We ran DD-PBE0 on HSE06 geometries on the point defect Mg_Si in 3C-SiC (3C polytype, charge 0, spin 1, about C3v symmetry, nucleus: C with 4 Si at 1.88 to 1.89 Å, 2.92 Å from the atom with the most spin, mean of 3 alike) and found that its ¹³C Fermi contact term a is 3.41 MHz, its ¹³C anisotropic hyperfine parameter b (A∥ = a + 2b) is 2.14 MHz and its Voronoi spin population of the atom is 0.037 electrons. We ran PBEsol on HSE06 geometries on the point defect Zn_C in C (Fd-3m) (charge -1, spin 1/2, about C3v symmetry, nucleus: C with 4 C at 1.53 to 1.55 Å, 2.35 Å from the atom with the most spin, mean of 3 alike) (remark: a mean over unlike nuclei or directions) and found that its ¹³C Fermi contact term a is 24.3 MHz, its ¹³C anisotropic hyperfine parameter b (A∥ = a + 2b) is 4.35 MHz and its Voronoi spin population of the atom is 0.033 electrons.